Simulation summary

Q: What does HSE06 give for SrSi2-type BaSi2?
A: The E_f is -0.39 eV/atom.
In experiments on BaSi2 (Pnma), the formation enthalpy is -36.6 kcal/mol, or -0.529 eV/atom (298 K).

Task: estimate the r²SCAN+SOC result for Ta3Pd in Cmmm, orthorhombic.
Answer: E_f -0.15 eV/atom